compound  space group  system  theory  result
SbB2O3F3  P-1  -  r²SCAN+rVV10  mean atomic volume 12.0 Å³ per atom
RbAgF3  Pm-3m  (310) face  r²SCAN  surface energy γ 0.46 J m-2
Fe3Rh4Ga  P42/mmc  -  r²SCAN  ΔHf -0.38 eV per atom
Nb3Cr2In  P-1  -  r²SCAN  ΔHf 0.06 eV per atom
Lu3Cr2Si3  Cmcm  -  r²SCAN  ΔHf -0.63 eV per atom
Mo6Co5Si7  Cmcm  (130) face, no spin  r²SCAN  workfunction 4.67 eV
TiAu4  Pnma  -  r²SCAN  theoretical Eg 0.00 eV
Co2N  Cmmm  -  GGA-PBEsol  ΔHf 0.04 eV per atom
V3Ga2N  P4132  -  r²SCAN  mean atomic volume 11.8 Å³ per atom
Cu2Ga5O2N  Cc  -  r²SCAN  ΔHf -0.82 eV per atom
Cr5B2  Pmmn  -  r²SCAN  largest local moment 2.38 μ_B; spontaneous magnetization 0.00 T; spin polarization ratio at the Fermi energy (absolute value) 0.00 %; min(E_non-FM) − EFM -167 meV per magnetic atom
GeV2S5  C2  -  r²SCAN+rVV10  ρ_calc 3.37 g/cm^3; energy above the lowest-energy combination of other phases 39 meV atom⁻¹; cohesive energy 4.56 eV per atom